Calculated properties

With r2SCAN+rVV10, we obtain for Hf0.56Al0.35Si0.09OxNy glass (N/(N+O) = 0.3) (remark: a learned potential made the glass) a harmonic lattice specific heat CV at 500 K of 0.407 J/g·K and a harmonic lattice specific heat CV at 600 K of 0.425 J/g·K.
With r2SCAN+rVV10, we obtain for amorphous Ge48S47Se5 (remark: a learned potential made the glass) a harmonic lattice specific heat CV at 500 K of 0.448 J/g·K and a harmonic lattice specific heat CV at 600 K of 0.452 J/g·K.
With r2SCAN+rVV10, we obtain for amorphous Ge30Ag19Te51 (remark: a learned potential made the glass) a harmonic lattice specific heat CV at 100 K of 0.188 J/g·K, a harmonic lattice specific heat CV at 150 K of 0.210 J/g·K, a harmonic lattice specific heat CV at 200 K of 0.219 J/g·K, a harmonic lattice specific heat CV at 250 K of 0.224 J/g·K, a harmonic lattice specific heat CV at room temperature of 0.226 J/g·K and a harmonic lattice specific heat CV at 400 K of 0.229 J/g·K.
With r2SCAN+rVV10, we obtain for non-crystalline Si₁₈.₂P₉.₇Ba₅.₇O₆₆.₄ (remark: a learned potential made the glass) a harmonic lattice specific heat CV at 500 K of 0.747 J/g·K and a harmonic lattice specific heat CV at 600 K of 0.793 J/g·K.
Calculations on amorphous Zr57Ti22Y21 oxide with r2SCAN+rVV10 (remark: a learned potential made the glass) yield a harmonic lattice specific heat CV at 500 K of 0.579 J/g·K and a harmonic lattice specific heat CV at 600 K of 0.598 J/g·K.
Calculations on non-crystalline C:H (44 at.% H, mass density 1.779 g cm⁻³) with r2SCAN+rVV10 (remark: a learned potential made the glass) yield a harmonic lattice specific heat CV at 500 K of 1.73 J/g·K and a harmonic lattice specific heat CV at 600 K of 1.99 J/g·K.
With r2SCAN+rVV10, we obtain for non-crystalline Al₁₅.₄Si₁₅.₄Ca₇.₇O₆₁.₅ (remark: a learned potential made the glass) a harmonic lattice specific heat CV at 100 K of 0.269 J/g·K, a harmonic lattice specific heat CV at 150 K of 0.427 J/g·K, a harmonic lattice specific heat CV at 200 K of 0.557 J/g·K, a harmonic lattice specific heat CV at 250 K of 0.663 J/g·K, a harmonic lattice specific heat CV at room temperature of 0.750 J/g·K and a harmonic lattice specific heat CV at 400 K of 0.875 J/g·K.
With r2SCAN+rVV10, we obtain for non-crystalline Si₁₉.₆K₁₁.₈P₅.₉Na₂O₆₀.₈ (remark: a learned potential made the glass) a harmonic lattice specific heat CV at 500 K of 0.920 J/g·K and a harmonic lattice specific heat CV at 600 K of 0.970 J/g·K.
Calculations on non-crystalline B₂₂.₉Ca₇.₂Si₆.₄Al₃.₆O₅₉.₈ with r2SCAN+rVV10 (remark: a learned potential made the glass) yield a harmonic lattice specific heat CV at 500 K of 1.07 J/g·K and a harmonic lattice specific heat CV at 600 K of 1.14 J/g·K.
With r2SCAN+rVV10, we obtain for non-crystalline Al₁₅.₃Si₁₃.₈Ba₁₀.₂O₆₀.₇ (remark: a learned potential made the glass) a harmonic lattice specific heat CV at 500 K of 0.655 J/g·K and a harmonic lattice specific heat CV at 600 K of 0.689 J/g·K.
With r2SCAN+rVV10, we obtain for non-crystalline Ti₂₁.₇La₁₃.₉O₆₄.₃ (remark: a learned potential made the glass) a harmonic lattice specific heat CV at 100 K of 0.200 J/g·K, a harmonic lattice specific heat CV at 150 K of 0.302 J/g·K, a harmonic lattice specific heat CV at 200 K of 0.379 J/g·K, a harmonic lattice specific heat CV at 250 K of 0.436 J/g·K, a harmonic lattice specific heat CV at room temperature of 0.477 J/g·K and a harmonic lattice specific heat CV at 400 K of 0.529 J/g·K.
Calculations on non-crystalline Ba-doped HfO₂ (15 cation % Ba) with r2SCAN+rVV10 (remark: a learned potential made the glass) yield a harmonic lattice specific heat CV at 100 K of 0.124 J/g·K, a harmonic lattice specific heat CV at 150 K of 0.177 J/g·K, a harmonic lattice specific heat CV at 200 K of 0.219 J/g·K, a harmonic lattice specific heat CV at 250 K of 0.250 J/g·K, a harmonic lattice specific heat CV at room temperature of 0.273 J/g·K and a harmonic lattice specific heat CV at 400 K of 0.301 J/g·K.
Calculations on non-crystalline Si₀.₂₁₇C₀.₇₈₃:H (8 at.% H, mass density 2.715 g cm⁻³) with r2SCAN+rVV10 (remark: a learned potential made the glass) yield a harmonic lattice specific heat CV at 500 K of 1.15 J/g·K and a harmonic lattice specific heat CV at 600 K of 1.28 J/g·K.
Calculations on non-crystalline ITO (Sn:In = 72:28) with r2SCAN+rVV10 (remark: a learned potential made the glass) yield a harmonic lattice specific heat CV at 500 K of 0.433 J/g·K and a harmonic lattice specific heat CV at 600 K of 0.447 J/g·K.
Calculations on non-crystalline Zr₂₄.₇Al₆.₆Hf₅.₄La₁.₉O₃₈N₂₃.₃ with r2SCAN+rVV10 (remark: a learned potential made the glass) yield a harmonic lattice specific heat CV at 500 K of 0.481 J/g·K and a harmonic lattice specific heat CV at 600 K of 0.498 J/g·K.
Calculations on non-crystalline silicon-arsenic-antimony-selenium (9 at.% Si, 21 at.% As, 40 at.% Sb and 30 at.% Se) with r2SCAN+rVV10 (remark: a learned potential made the glass) yield a harmonic lattice specific heat CV at 100 K of 0.195 J/g·K, a harmonic lattice specific heat CV at 150 K of 0.229 J/g·K, a harmonic lattice specific heat CV at 200 K of 0.245 J/g·K, a harmonic lattice specific heat CV at 250 K of 0.255 J/g·K, a harmonic lattice specific heat CV at room temperature of 0.260 J/g·K and a harmonic lattice specific heat CV at 400 K of 0.266 J/g·K.
With r2SCAN, we obtain for a-Ti₃Zr₂ (remark: a learned potential made the glass; some cells are partly ordered) a harmonic lattice specific heat CV at 100 K of 0.246 J/g·K, a harmonic lattice specific heat CV at 150 K of 0.308 J/g·K, a harmonic lattice specific heat CV at 200 K of 0.337 J/g·K, a harmonic lattice specific heat CV at 250 K of 0.352 J/g·K, a harmonic lattice specific heat CV at room temperature of 0.361 J/g·K and a harmonic lattice specific heat CV at 400 K of 0.370 J/g·K.
Calculations on amorphous zirconium-cobalt (55 at.% Zr and 45 at.% Co) with r2SCAN (remark: a learned potential made the glass) yield a harmonic lattice specific heat CV at 100 K of 0.223 J/g·K, a harmonic lattice specific heat CV at 150 K of 0.271 J/g·K, a harmonic lattice specific heat CV at 200 K of 0.293 J/g·K, a harmonic lattice specific heat CV at 250 K of 0.304 J/g·K, a harmonic lattice specific heat CV at room temperature of 0.310 J/g·K and a harmonic lattice specific heat CV at 400 K of 0.316 J/g·K.
Calculations on non-crystalline Al₁₄.₂Hf₁₃.₄La₉.₇O₆₂.₇ with r2SCAN+rVV10 (remark: a learned potential made the glass) yield a harmonic lattice specific heat CV at 500 K of 0.428 J/g·K and a harmonic lattice specific heat CV at 600 K of 0.444 J/g·K.
Calculations on amorphous copper-zirconium-cobalt-boron (55 at.% Cu, 16 at.% Zr, 13 at.% Co and 16 at.% B) with r2SCAN (remark: a learned potential made the glass) yield a harmonic lattice specific heat CV at 100 K of 0.232 J/g·K, a harmonic lattice specific heat CV at 150 K of 0.301 J/g·K, a harmonic lattice specific heat CV at 200 K of 0.339 J/g·K, a harmonic lattice specific heat CV at 250 K of 0.362 J/g·K, a harmonic lattice specific heat CV at room temperature of 0.377 J/g·K and a harmonic lattice specific heat CV at 400 K of 0.395 J/g·K.
Calculations on amorphous Zn77Ge13W10 oxide with r2SCAN+rVV10 (remark: a learned potential made the glass) yield a harmonic lattice specific heat CV at 500 K of 0.525 J/g·K and a harmonic lattice specific heat CV at 600 K of 0.541 J/g·K.
Calculations on non-crystalline Ti-doped Ta₂O₅ (9 cation % Ti) with r2SCAN+rVV10 (remark: a learned potential made the glass) yield a harmonic lattice specific heat CV at 500 K of 0.364 J/g·K and a harmonic lattice specific heat CV at 600 K of 0.377 J/g·K.
Calculations on non-crystalline Ta₁₇.₃Hf₈.₅Al₅.₇O₆₈.₆ with r2SCAN+rVV10 (remark: a learned potential made the glass) yield a harmonic lattice specific heat CV at 100 K of 0.128 J/g·K, a harmonic lattice specific heat CV at 150 K of 0.190 J/g·K, a harmonic lattice specific heat CV at 200 K of 0.240 J/g·K, a harmonic lattice specific heat CV at 250 K of 0.278 J/g·K, a harmonic lattice specific heat CV at room temperature of 0.307 J/g·K and a harmonic lattice specific heat CV at 400 K of 0.346 J/g·K.
Calculations on non-crystalline HZO (Hf:Zr = 60:40) with r2SCAN+rVV10 (remark: a learned potential made the glass) yield a harmonic lattice specific heat CV at 500 K of 0.381 J/g·K and a harmonic lattice specific heat CV at 600 K of 0.394 J/g·K.